First-principles data

Compound & Symmetry & System & measured & Functional & Remark & E$_{surf}$ [J/m^2] \\
\hline
monoclinic Li$_2$VO$_2$F & C2/m & (100) surface plane, 8.8 Å thin film & - & PET-OMAD-S (machine-learned potential) & - & 1.88 \\
Pb2SnS2Se & P3m1 & (11-20) surface, 8.5 Å film & - & PW91 & doubtful: it includes the strain energy of another functional's geometry & 0.21 \\
orthorhombic TiPdSi$_2$ & Pmn2$_1$ & (100) surface plane, 5.9 Å thin film & - & vdW-DF & doubtful: it includes the strain energy of another functional's geometry & 1.01 \\
rock-salt NbC & Fm$\bar{3}$m & (001) surface plane, 9.0 Å thin film & NbC (Fm-3m): mean surface energy 2.35 J/m² & r2SCAN meta-GGA & doubtful: it includes the strain energy of another functional's geometry & 1.52 \\
orthorhombic Cd$_2$Hg$_3$Se$_2$Te$_3$ & Imm2 & (100) surface plane, 6.8 Å thin film & - & MACE-MPA-0 (machine-learned potential) & - & 0.15 \\
tetragonal ordered Sc$_{0.5}$Al$_{0.5}$N & I4$_1$/amd & (001) surface plane, 6.3 Å thin film & - & rev-vdW-DF2 & doubtful: it includes the strain energy of another functional's geometry & 1.62 \\
Hf4TiN5 & I4/mmm & (110) surface, 4.5 Å film & - & GGA-PBEsol & - & 1.70 \\
monoclinic ordered In$_{0.8}$Ga$_{0.2}$Sb & Cm & (010) surface plane, 7.0 Å thin film & - & GGA-PBE & - & 0.38 \\